At the PBEsol level, titanium vanadium telluride (Ti$_{2}$VTe$_{4}$) in P$\bar{1}$ shows a ΔH$_{f}$ of -0.64 eV/atom.
At the HSE06 level, CoPtAgAl3 in I4/mmm (remark: doubtful: it includes the strain energy of another functional's geometry) shows a ΔH$_{f}$ of -0.64 eV/atom.
At the PET-OMat-S (machine-learned potential) level, intermetallic RuMo$_{5}$Cu$_{2}$ in P$\bar{6}$m2 shows a ΔH$_{f}$ of 0.39 eV/atom.
At the HSE06 level, scandium titanium oxide (Sc$_{2}$TiO) in P6$_{3}$/mmc (remark: doubtful: it includes the strain energy of another functional's geometry) shows a ΔH$_{f}$ of -1.50 eV/atom.
At the SevenNet-0 (machine-learned potential) level, Li$_{6}$H$_{2}$ClF$_{3}$ in Cm (remark: doubtful: it relaxed to a cell whose proportions differ from the given one's by over 8%) shows a ΔH$_{f}$ of -1.84 eV/atom.
According to rVV10, intermetallic YPdAl$_{5}$ in P4/mmm has a ΔH$_{f}$ of -0.49 eV/atom.
According to r2SCAN, Cs$_{2}$TiF$_{2}$Br$_{4}$ in C2/m has a ΔH$_{f}$ of -2.43 eV/atom.
At the r2SCAN level, In2GeS5 in P1 shows a ΔH$_{f}$ of -0.53 eV/atom.